First-principles data

We ran r2SCAN on monoclinic PuMgK2S4 (P2/m, No. 10) and found that its NN Pu–S separation is 2.66 Å, its NN Mg–S separation is 2.67 Å and its NN K–S separation is 3.17 Å. When monoclinic HoPr2Cs3Se6 (C2/m, No. 12) is calculated with r²SCAN+rVV10, the average net Bader charge per Cs atom is 0.77 e, the average net Bader charge per Pr atom is 1.90 e, the average net Bader charge per Ho atom is 1.91 e and the average net Bader charge per Se atom is -1.34 e. We ran r²SCAN+U on Ba2VO4 (P21/c) and found that its electron effective mass is 9.80 m_e. When trigonal Np2CaK3O9 (P3m1, No. 156) is calculated with r²SCAN+U, the theoretical minimum vertical gap between the valence and conduction bands is 1.43 eV and the theoretical fundamental gap including spin–orbit effects is 1.04 eV. When orthorhombic GaNb5 (Cmmm, No. 65) is calculated with r2SCAN, the ωp is 4.59 eV, the Fermi velocity vF (rms) is 4.02 ×10⁵ m/s, the λ × ρ0 is 10.2 ×10⁻¹⁶ Ω m², the plasma frequency along the direction where it is lowest is 3.70 eV, the highest plasma frequency ωp in any direction is 5.71 eV and the ρλ along the most favorable axis is 6.81 ×10⁻¹⁶ Ω m². When monoclinic VZnBi2O6 (Cm, No. 8) is calculated with r²SCAN+U, the antiferromagnetic transition temperature is 2.1 K, the mean-field transition temperature TMF is 5.4 K, the Curie-Weiss temperature θCW is -6.7 K, the energy span of the magnon dispersion is 3.1 meV and the largest spin-wave velocity is 1.8 km s⁻¹. When rhombohedral Ta2CSb2 (R-3m, No. 166) is calculated with r²SCAN+rVV10, the interband ε2 at 3 eV is 18 and the interband ε2 at 5 eV is 8.5. When tetragonal CdSr4F10 (I4/m, No. 87) is calculated with r2SCAN, the volume per atom is 15.5 A^3/atom. When trigonal PbAg2Rb3Cl9 (P-3m1, No. 164) is calculated with HSE06, the theoretical fundamental gap including spin–orbit effects is 0.00 eV. We ran r²SCAN+U on monoclinic ULi5O5 (C2/m, No. 12) and found that its electron effective mass along b is 2.0 m_e, its effective mass of electrons at an angle of 6° to the crystallographic a axis is 14 m_e and its electron m* at 6° relative to the a–b plane normal is 22 m_e. When monoclinic RbSmC2O6 (C2/c, No. 15) is calculated with r²SCAN shifted to the HSE06 gap (remark: 4f levels left out), the direct absorption onset at α = 1 μm⁻¹ is 6.84 eV, the theoretical onset energy in excess of the band gap Eg is 0.73 eV, the direct absorption onset at α = 10 μm⁻¹ is 7.52 eV, the direct absorption coefficient at 589 nm is 0.00 per μm and the ideal solar cell efficiency for a 0.5 μm thick absorber with direct absorption only is 0.0 %. When Ba3Pd2Ga2 (Immm) is calculated with r2SCAN, the Ga 4p orbital occupancy per atom is 2.6 and the mean energy of the filled gallium 4p states measured from the Fermi level is -1.85 eV. When trigonal ZnPt2Sc3 (P-3m1, No. 164) is calculated with r2SCAN, the interband ε2 at 3 eV is 6.0 and the interband ε2 at 5 eV is 11. We ran r2SCAN on BaCaAu2Al2 (P-3m1) and found that its CIE L* is 87, its a* (CIELAB colour) is -2, its CIELAB yellow-blue coordinate b* is 5 and its C*ab is 6. When tetragonal ordered LaAu2In0.5Al1.5 (P-4m2, No. 115) is calculated with r2SCAN, the La 5d PDOS at EF (states/eV/La atom) is 1.09, the La 4f PDOS at EF (states/eV/La atom) is 0.10, the Au 5d PDOS at EF (states/eV/Au atom) is 0.12, the In 5s PDOS at EF (states/eV/In atom) is 0.027, the In 5p PDOS at EF (states/eV/In atom) is 0.38 and the Al 3p PDOS at EF (states/eV/Al atom) is 0.54. When antifluorite dipotassium monosulfide is calculated with r²SCAN+rVV10, the K 3p orbital occupancy per atom is 6.0, the potassium 3p band centre (filled states only, valence band top at zero) is -13.03 eV, the S 3p orbital occupancy per atom is 5.4 and the sulfur 3p band centre (filled states only, valence band top at zero) is -0.23 eV. We ran r2SCAN on orthorhombic chromium monoboride (Pnma, No. 62) and found that its Cr 3d orbital occupancy per atom is 5.1, its mean energy of the filled chromium 3d states measured from the Fermi level is -2.77 eV, its B 2p orbital occupancy per atom is 2.6 and its mean energy of the filled boron 2p states measured from the Fermi level is -5.16 eV. When orthorhombic GaAg3 (Pmmn, No. 59) is calculated with r2SCAN, the CIE L* is 85, the a* (CIELAB colour) is 8, the CIELAB yellow-blue coordinate b* is 4 and the C*ab is 9. We ran r2SCAN on tetragonal CuIrY2C (P4/mmm, No. 123) and found that its ωp is 3.92 eV, its Fermi velocity vF (rms) is 6.32 ×10⁵ m/s, its λ × ρ0 is 20.8 ×10⁻¹⁶ Ω m², its plasma frequency along the direction where it is lowest is 3.86 eV, its highest plasma frequency ωp in any direction is 4.04 eV and its ρλ along the most favorable axis is 19.4 ×10⁻¹⁶ Ω m². When monoclinic PaInI6 (C2/m, No. 12) is calculated with r²SCAN+rVV10 shifted to the HSE06 gap, the refractive index along the b axis at 589 nm is 2.39, the refractive index (589 nm, 12° from c) is 2.88 and the refractive index for 589 nm light polarised at an angle of 28° to the a-axis is 3.12. We ran r2SCAN on rhombohedral In6TeO12 (R-3, No. 148) and found that its mh (∥ ab) is 9.3 m_e and its hole effective mass along the c axis is 8.0 m_e. We ran r²SCAN+rVV10 on Cs3Pb2Br3Cl4 (Immm) and found that its VB1–VB2 splitting is 0.31 eV. We ran r2SCAN on tetragonal Ir3NiSr2Sb4 (P-4m2, No. 115) and found that its real part of the dielectric function at 633 nm is -2.9 and its imaginary permittivity ε″ at 633 nm is 9.6. When ScCu4Au (F-43m) is calculated with r2SCAN, the CIE L* is 79, the a* (CIELAB colour) is -1, the CIELAB yellow-blue coordinate b* is 0.00 and the C*ab is 1.